CHGNet 0.3.0+D3(BJ) (machine-learned potential) gives WMoSe4 [C2/m] (-3% [010] uniaxial strain) a strain energy of 6.534 meV/atom and an applied uniaxial stress (σ > 0 for tension) of -3.437 GPa.
LAK gives zincblende CdO (ε_biax = -1.5% in the (001) plane) a strain energy of 1.588 meV/atom and a mean in-plane stress (negative in compression) of -0.901 GPa.
CHGNet 0.3.0 (machine-learned potential) predicts that CdS [P63mc] (+3.6% shear strain between [11-20] and [1-100]) has a strain energy of 1.057 meV/atom and a tangential stress of 0.313 GPa.
DFT-PBEsol predicts that PtFe [R-3m] (ε_biax = -1% in the (0001) plane) (remark: not the ground state; doubtful) has a strain energy of 4.526 meV/atom.
PW91 gives cubic LaAlO3 [Pm-3m] (-1.6% [111] uniaxial strain) a strain energy of 3.325 meV/atom and an applied uniaxial stress (σ > 0 for tension) of -5.988 GPa.
SevenNet-0 (machine-learned potential) predicts that PbSiGe2 [P3m1] (-1.5% [0001] uniaxial strain) has a strain energy of 0.691 meV/atom and an applied uniaxial stress (σ > 0 for tension) of -0.526 GPa.
PET-OMAD-S (machine-learned potential) predicts that Hf3Si3N8 [R3] ([0001]–[1-100] shear strain: +2.25%) has a strain energy of 1.418 meV/atom and a tangential stress of 1.659 GPa.
MACE-MPA-0 (machine-learned potential) gives MgCd3SSe3 [R3m] ([1-100]–[11-20] shear strain: +1.8%) a strain energy of 0.488 meV/atom and a tangential stress of 0.306 GPa.
MACE-MPA-0 (machine-learned potential) predicts that BaSrIrO4 [I4mm] (-3% uniaxial strain along [100]) has a strain energy of 5.904 meV/atom and an applied uniaxial stress (σ > 0 for tension) of -4.435 GPa.
SevenNet-l3i5 (machine-learned potential) gives HfZr2TaMo2 [Imm2] (+3% biaxial strain in the (001) plane) a strain energy of 16.15 meV/atom and a mean in-plane stress (negative in compression) of 4.061 GPa.
MACE-MPA-0 (machine-learned potential) gives FeCoO2 [P3m1] (+0.75% [0001] uniaxial strain) a strain energy of 0.412 meV/atom and an applied uniaxial stress (σ > 0 for tension) of 1.678 GPa.
B3LYP predicts that ScGe2SbTe5 [P3m1] (ε_biax = -1.6% in the (0001) plane) (remark: doubtful: it includes the strain energy of another functional's geometry) has a strain energy of 8.938 meV/atom.
WC gives GaAl3O6 [R3] (-2% uniaxial strain along [0001]) (remark: doubtful: it includes the strain energy of another functional's geometry) a strain energy of 1.957 meV/atom.
PET-OMat-S (machine-learned potential) gives Ni2InSn [Fm-3m] (ε_biax = -2% in the (001) plane) a strain energy of 3.423 meV/atom and a mean in-plane stress (negative in compression) of -1.740 GPa.
PET-OMat-S (machine-learned potential) gives gamma''-FeN (ε_biax = +0.5% in the (001) plane) a strain energy of 0.117 meV/atom and a mean in-plane stress (negative in compression) of 0.660 GPa.
DFT-PBE predicts that CdHgS2 [R3m] (-0.5% [11-20] uniaxial strain) has a strain energy of 0.098 meV/atom and an applied uniaxial stress (σ > 0 for tension) of -0.235 GPa.
GFN1-xTB (tight binding) predicts that α-Ga2O3 [R-3c] (+3% shear strain between [0001] and [1-100]) has a strain energy of 0.221 meV/atom and a tangential stress of 0.225 GPa.
PET-OMat-S (machine-learned potential) predicts that Ga3AlAs3Sb [P3m1] (ε_biax = -1.2% in the (10-10) plane) has a strain energy of 2.623 meV/atom and a mean in-plane stress (negative in compression) of -1.417 GPa.
DFT-PBEsol predicts that MgCdTe2 [I-42d] (+1% uniaxial strain along [001]) has a strain energy of 0.233 meV/atom and an applied uniaxial stress (σ > 0 for tension) of 0.226 GPa.
DFT (LDA) gives Sc2InGaO6 [P-3m1] (-2% biaxial strain in the (0001) plane) a strain energy of 13.82 meV/atom and a mean in-plane stress (negative in compression) of -9.609 GPa.
PBE+D3(BJ) gives WMoS2Se2 [Cm] (+2.4% shear strain between [010] and [001]) a strain energy of 2.835 meV/atom and a tangential stress of 2.053 GPa.
DFT-PBE gives Na2FBr [Pmmn] (ε_biax = -1.6% in the (100) plane) a strain energy of 2.105 meV/atom and a mean in-plane stress (negative in compression) of -0.930 GPa.
GFN1-xTB (tight binding) gives Ga2AlBAs4 [Pm] (+1.5% uniaxial strain along [100]) a strain energy of 1.153 meV/atom and an applied uniaxial stress (σ > 0 for tension) of 1.220 GPa.
r2SCAN+D3(BJ) predicts that tetragonal KNbO3 (+1.6% [100] uniaxial strain) has a strain energy of 3.433 meV/atom and an applied uniaxial stress (σ > 0 for tension) of 5.333 GPa.